- GaN (P63mc) with Bi on 6.25% of the N sites (2.7×10²¹ cm⁻³), periodic array of neutral dopants, at the undoped r2SCAN lattice, no spin-orbit coupling: TASK on r2SCAN geometries (remark: not checked against measurements; other states lie between the host-like edges) energy separation of filled and empty bands in the doped crystal at the calculated k-points 0.133 eV